DFT results

amorphous InGaZnO4 (a-InGaZnO4), Ga atom (bonded to 4 O at 1.83 to 1.93 Å) (the higher in coupling of 2 such), pristine, quenched model 3 by HSE06 on r2SCAN geometries (remark: such values missed their lab check; a learned potential made the glass) → nuclear quadrupole coupling constant C_Q of ⁷¹Ga 17.0 MHz